Simulation summary

r2SCAN run on Ag1 Nb2 in I4/mmm finished: density = 9.181 g/cm³, mean distance to the nearest neighbour = 2.776 Å, lattice constant a = 2.776 Å, lattice constant c = 13.79 Å, mean distance from the Nb site to its 12 nearest neighbours = 2.941 Å